| Compound | Symmetry | Case | Functional | Result |
|---|---|---|---|---|
| Mg2 Pb5 S5 Se2 | Cm, No. 8 | ε_[010] = -3%, uniaxial | DFT (r2SCAN) | longest Se bond length in the first coordination shell 3.243 angstrom; average transverse strain 0.899 % |
| Cr1 N4 Ti1 W2 | P3m1, No. 156 | - | DFT (r2SCAN) | mean density of states in a window of roughly ±0.4 eV centred on EF 0.522 states/eV per atom |
| C1 Mg1 N2 | R3̄m, No. 166 | (112̄0) plane strained biaxially by -1.5%, remaining dimensions unchanged | MACE-MPA-0 (machine-learned potential) | E_strain 5.322 meV/atom; mean in-plane stress σ∥ (positive = tensile) -5.042 GPa |
| Cd3 Pb1 S4 | Pm, No. 6 | (001) in-plane biaxial strain of +1.5% | LAK | theoretical direct band gap 2.199 eV |
| ZrVS3Se | Pm | +0.75% uniaxial strain along [010] | vdW-DF | magnetic moment per atom 0.17 Bohr magnetons per atom |
| MgCdZnHgTe4 | Pmm2 | - | AM05 | average volume per atom 32.9 A^3/atom |
| Hg2 Se7 Zn5 | I4̄m2, No. 119 | - | DFT (r2SCAN) | heat of formation -0.66 eV per atom |
| Yb3InN2 | P63/mmc | - | DFT (PBEsol) | heat of formation -0.93 eV per atom |